compound & case & method & remark & result \\
\hline
S on Si's site near the interface of pseudomorphic Si0.75Ge0.25 on Si(001) & 3.4 Å into the Si from interface 1 & TASK & one site in one model; shallow levels aren't counted & equilibrium charge state with EF = E_VBM of Si0.75Ge0.25 2 e; favored charge state under n-type-limit conditions, EF = EC of Si0.75Ge0.25 0.00 e \\
a Si vacancy near the interface of SiO2 on Si0.75Ge0.25(110) strained to Si & 0.8 Å into the Si0.75Ge0.25 from interface 2, at a site bonded to 1 O + 3 Si & r²SCAN & one site in one model; includes a wider rearrangement of the stack; its rebonding leaves an atom further out short of a bond; not converged with the cell's size; the same calculation in HSE06 missed its lab check & effective electron correlation energy, U_eff, of the defect in charge state 0 1.73 eV \\